{"compound": "PbB₂O₄", "space_group": "P2/c, No. 13", "system": "neutral O monovacancy, μ_O at the O-rich limit", "method": "DFT-r2SCAN", "formation energy E_f [eV]": 5.47}
{"compound": "Mg₇H₁₂F₂", "space_group": "P2₁/c, No. 14", "method": "DFT-r2SCAN", "formation energy [eV per atom]": -0.77}
{"compound": "Ta₄S", "space_group": "P4/nmm, No. 129", "method": "DFT-r2SCAN", "crystallographic density Dx [g/cc]": 14.12, "cohesive energy [eV per atom]": 7.32, "density of states at the Fermi level [per eV per atom]": 0.624}
{"compound": "Ni(HNO₃)(NO₃)₂(100) surface", "space_group": "Cc, No. 9", "method": "r2SCAN+U+rVV10", "surface energy [J/m^2]": 0.07}
{"compound": "Hf₄Pb₂C₃", "space_group": "P-6m2, No. 187", "method": "DFT-r2SCAN", "crystallographic density Dx [g/cc]": 12.53, "signed distance to the hull of all other phases (positive above) [meV per atom]": 14, "cohesive energy [eV per atom]": 6.80, "density of states at the Fermi level [per eV per atom]": 0.24}
{"compound": "MgBeHfO₄", "space_group": "Pnma, No. 62", "method": "DFT-r2SCAN", "net magnetic moment μ [μB/atom]": 0.00}
{"compound": "FeGa(AsO₄)₂", "space_group": "C2/m, No. 12", "method": "r2SCAN+U", "crystallographic density Dx [g/cc]": 4.89, "signed distance to the hull of all other phases (positive above) [meV per atom]": 13}
{"compound": "Ta₂MoHg", "space_group": "P4/nmm, No. 129", "method": "DFT-PBEsol", "net magnetic moment μ [μB/atom]": 0.00}